According to HSE06 hybrid DFT, Re-site Bi in a sheet of ZrReS4 (1-in-6 replacement) has an E_vac − E_VBM of 6.05 eV.
At the DFT-LDA level, neutral interstitial P in Al7P2As5 in I-4m2 (70-atom supercell, referenced to the pure elements) (remark: doubtful: it includes the strain energy of another functional's geometry) shows a ΔE_f of 2.61 eV.
According to MEAM (force field), a (0001)-oriented surface of Mn in P63/mmc (15.9 Å thick film) has an E_surf of 1.33 J m-2.
According to OFR2, neutral antisite Sn on the Rh sublattice (10-fold site) in Rh5Sn7 in I4mm (Sn-rich limit, 36-atom supercell) (remark: doubtful: it includes the strain energy of another functional's geometry) has a ΔE_f of 0.83 eV.
According to DFT (PBEsol), a (110)-oriented surface of TiTa2NbC4 in P4mm (6.6 Å thick film) has an E_surf of 1.76 J m-2.
According to WC, a neutral Cu vacancy in ZrRh2Cu in Fm-3m (32-atom cell, from the pure elements) (remark: doubtful: it includes the strain energy of another functional's geometry) has a ΔE_f of 1.73 eV.
According to r2SCAN+SOC, neutral antisite Nb on the Ta sublattice in Ta2NbSb in P42/mmc (32-atom supercell) has a DOS within ~0.4 eV of E_F of 0.516 states/eV per atom.
At the HSE06 hybrid DFT level, Rh-site Ag in Ir5Rh in Amm2 (1-in-6 replacement) shows a substitution energy E_sub of 1.42 eV.
According to DFT (PBEsol), a (11-20)-oriented surface of Sc4SnC2Se in P-6m2 (8.5 Å thick film) has a work function of 3.52 eV.
At the HSE06 hybrid DFT level, S substituting for P in RbKAuP in Ama2 (1 in 8) (remark: doubtful: it includes the strain energy of another functional's geometry) shows a substitution energy E_sub of 0.13 eV.
According to r2SCAN+D3(BJ)+SOC, a (11-20)-oriented surface of HfAuZn4 in P6/mmm (6.4 Å thick film) has a DOS within ~0.2 eV of E_F of 0.408 states/eV per atom.
According to r2SCAN meta-GGA, Y4SeS7 in P1 has an average electron effective mass of 0.44 m_e.